DFT results

Crystal & Space group & System & Method & Remark & Result \\
\hline
clean TiN(100) & - & C atom (in CH3; bonded to 3 H, and to Ti of the surface) of the adsorbed product of the step InMe3 → InMe2* + Me*, 0.86 nm⁻² coverage & r2SCAN+rVV10 & the product may have lower forms & C-H bond distance 1.10 Å; adsorbate–surface C–Ti bond length 2.14 Å; z coordinate relative to the highest non-hydrogen atom of the slab without adsorbate 2.3 Å \\
ordered Mg$_{0.5}$Zn$_{0.5}$Se & #115 & Al replacing Mg (AlMg), chemically ordered alloy & DD-RSH-CAM & this method missed its lab check & highest stable charge state 1 e; lowest stable charge state 0.00 e \\